Simulation summary

MoReB2 (Amm2)
functional: HSE06
density of states within about 0.2 eV of the Fermi level: 0.351 states/eV per atom
mean Fermi velocity: 7.468 10⁵ m/s
shear modulus (Hill average): 175.6 GPa
Young's modulus (Hill average): 452.9 GPa
Poisson's ratio (Hill average): 0.289
longitudinal speed of sound in a polycrystal: 6.855 km/s

Cu2LaMgP2 (P-3m1)
functional: PET-OMat-S (machine-learned potential)
elastic constant C44: 33.46 GPa
Poisson's ratio (Hill average): 0.299
longitudinal speed of sound in a polycrystal: 5.095 km/s
transverse speed of sound in a polycrystal: 2.728 km/s
elastic Debye temperature: 349.8 K